Computed values

crystal; symmetry; system; functional; remark; relative decrease in lattice thermal conductivity κ_L at room temperature [%]; thermal resistivity increment ΔW (300 K) [m K/kW]
4H-carborundum; -; bismuth substitutional on silicon, 4H, hex. Si site, net charge +1, 1E+20 defects/cc, excl. free-carrier scattering, orientation avg.; r²SCAN + T-matrix and Boltzmann transport; "this method missed its lab check on dopants that give free carriers; the defect's scattering is probably a little low"; 69; 5.1
w-aluminium nitride; -; arsenic substitutional on aluminum, direction-averaged, at a neutral defect density of 1e20 cm^-3; HSE06 (partly with r²SCAN force constants) + T-matrix and Boltzmann transport; the same calculation in r2SCAN missed its lab check; 65; 5.5
cubic diamond (carbon); -; substitutional chlorine impurity, 1 × 10^20 defects per cm^3, each with charge -1 and 2 unpaired electrons, no phonon scattering by free carriers; PBEsol (partly with r²SCAN force constants) + T-matrix and Boltzmann transport; "the same calculation in r2SCAN missed its lab check on dopants that give free carriers; leaves out scattering by the defect's spin or reorientation; from a small supercell, whose images affect the defect strongly; the force constants are rough"; 77; 1.4
monoclinic HfO2; P21/c; interstitial Ni, charge +2, no free-carrier scattering, 1e20 defects/cm³, averaged over directions; HSE06 (partly with r²SCAN force constants) + T-matrix and Boltzmann transport; "the same calculation in r2SCAN missed its lab check on dopants that give free carriers; the defect's scattering is probably a little low; the host's anharmonic force constants fit less well than usual"; 13; 12
cubic boron nitride; #216; phosphorus interstitial, charge state +3, free-carrier scattering neglected, defect concentration 1 × 10²⁰ cm⁻³; r²SCAN + T-matrix and Boltzmann transport; "this method missed its lab check on dopants that give free carriers; the defect's scattering is probably a little low"; 65; 2.2
diamond cubic elemental silicon; -; substitutional molybdenum impurity, defect conc. 1E20/cm³, zero charge, 2 unpaired e⁻; HSE06 (partly with r²SCAN force constants) + T-matrix and Boltzmann transport; "the same calculation in r2SCAN missed its lab check; leaves out scattering by the defect's spin or reorientation; from a small supercell, whose images affect the defect strongly"; 57; 7.7
rutile tin(IV) oxide; #136; titanium substitutional on tin, direction-averaged, at a neutral defect density of 1e20 cm^-3; PBEsol (partly with r²SCAN force constants) + T-matrix and Boltzmann transport; the same calculation in r2SCAN missed its lab check; 10; 3.0
wurtzite gallium mononitride; #186; hafnium substitutional on gallium, direction-averaged, q = +1, n_def = 1e20 cm⁻³, carrier-phonon scattering not included; PBEsol (partly with r²SCAN force constants) + T-matrix and Boltzmann transport; "the same calculation in r2SCAN missed its lab check on dopants that give free carriers; the defect's scattering is probably a little low; from a small supercell, whose images affect the defect strongly"; 55; 5.5
rhombohedral IGZO; #160; cobalt substitutional on gallium, ordered structure, neutral defect, 2 unpaired electrons, defect concentration 1 × 10²⁰ cm⁻³, directionally averaged; HSE06 (partly with r²SCAN force constants) + T-matrix and Boltzmann transport; "the same calculation in r2SCAN missed its lab check; leaves out scattering by the defect's spin or reorientation; the real, disordered material conducts heat much less well; probably a little high, from the phonon mesh"; 1.6; 0.66
m-zirconium(IV) oxide; -; fluorine substitutional on oxygen, O_3c site, defect charge +1, N_def = 1×10²⁰ cm⁻³, scattering by carriers omitted, directional average; r²SCAN + T-matrix and Boltzmann transport; "this method missed its lab check on dopants that give free carriers; the defect's scattering is probably a little low; the host's anharmonic force constants fit less well than usual"; 3.3; 3.2
zinc blende Ge0.5Si0.5; #216; vanadium substitutional on silicon, modeled as ordered, net defect charge -1 e, 2S = 2, defects at 1 × 10²⁶ m⁻³, scattering by free carriers omitted; PBEsol (partly with r²SCAN force constants) + T-matrix and Boltzmann transport; "the same calculation in r2SCAN missed its lab check on dopants that give free carriers; leaves out scattering by the defect's spin or reorientation; from a small supercell, whose images affect the defect strongly; the real, disordered material conducts heat much less well"; 60; 14
zinc blende boron monophosphide; #216; antimony substitutional on boron, q = +1, 1 unpaired spin, defect density 1e20 cm⁻³, without phonon-carrier scattering; HSE06 (partly with r²SCAN force constants) + T-matrix and Boltzmann transport; "the same calculation in r2SCAN missed its lab check on dopants that give free carriers; leaves out scattering by the defect's spin or reorientation; from a small supercell, whose images affect the defect strongly"; 74; 5.2